Computed values

When Li₄Al₃GaSe₈ [I-4m2] is calculated with PET-MAD-S 1.6 (machine-learned potential), the shear modulus (Hill average) is 21.39 GPa, the Young's modulus (Hill average) is 54.69 GPa, the highest zone-centre vibration of the computed cell is 424.9 cm⁻¹, the energy of mixing from LiGaSe2 and LiAlSe2 in the P-4m2 structure is 0.170 meV/atom, the Poisson's ratio (Hill average) is 0.279 and the longitudinal speed of sound in a polycrystal is 4.363 km/s. When a sheet of stibnite Sb2S3 [Pnma] (2 layers) is calculated with r2SCAN+D3(BJ), the cleavage energy is 0.48 J/m². When a Lu_Sc center (next to 8 Co) in Sc₄RuCo₃ [P4/mmm] (1 in 16) is calculated with MACE-MPA-0 (machine-learned potential), the substitution energy is 0.24 eV. When Bi substituting for Te in MnTe [I-4m2] (1 in 16) is calculated with vdW-DF-C09 (remark: doubtful), the net spin moment of the cell is 0.230 μB and the largest spin moment on one atom is 4.134 μB.